According to r2SCAN meta-GGA, PuSr6O8 in Fm-3m has an E_form of -3.08 eV/atom.
At the r2SCAN+rVV10 level, In6MgBr8 in R-3 shows an E_form of -0.89 eV/atom.
At the r2SCAN+rVV10 level, LuKPo2 in P6_3/mmc shows an E_form of -1.27 eV/atom.
At the r2SCAN+rVV10 level, CdCs2SiSe4 in Fddd shows an E_form of -1.04 eV/atom.
At the r2SCAN meta-GGA level, Pu2O9P2 in Cmce shows an E_form of -2.96 eV/atom.
At the r2SCAN meta-GGA level, CoCuGeS4 in Imma shows an E_form of -0.47 eV/atom.
According to r2SCAN meta-GGA, Ca(OH)Br in P63mc has an E_form of -2.19 eV/atom.
According to r2SCAN+U, Ca2ScUO6 in P21/c has an E_form of -3.61 eV/atom.
At the r2SCAN meta-GGA level, ordered Ta0.5Nb0.5O2 in Cmmm shows an E_form of -2.78 eV/atom.
At the r2SCAN meta-GGA level, IrFeTiGe in F-43m shows an E_form of -0.51 eV/atom.
According to r2SCAN+U, PuPaMgO6 in P-31c has an E_form of -3.33 eV/atom.
According to r2SCAN meta-GGA, La4Al3Sn in Pmm2 has an E_form of -0.56 eV/atom.
At the r2SCAN+U level, VAmLiF6 in P-31c shows an E_form of -3.46 eV/atom.
At the r2SCAN meta-GGA level, RhNiLa3 in C2/m shows an E_form of -0.42 eV/atom.
According to r2SCAN+rVV10, ordered Cs0.75Li0.25Br in Pnma has an E_form of -1.96 eV/atom.
According to r2SCAN meta-GGA, Pt2RhW in Pmmn has an E_form of -0.30 eV/atom.